Calculations on YIn2GaN4 (space group I4/mmm) with PET-OMAD-S (machine-learned potential) yield a G_VRH of 104.2 GPa, a VRH Young's modulus of 260.4 GPa, a C11 of 268.9 GPa, a C12 of 90.85 GPa, a C13 of 127.6 GPa and a C33 of 359.5 GPa. With MACE-MPA-0 (machine-learned potential), we obtain for Sn2Mn3Sc3 (space group #187) a G_VRH of 22.43 GPa, a VRH Young's modulus of 58.20 GPa, a C11 of 81.70 GPa, a C12 of 44.10 GPa, a C13 of 22.79 GPa and a C33 of 89.32 GPa.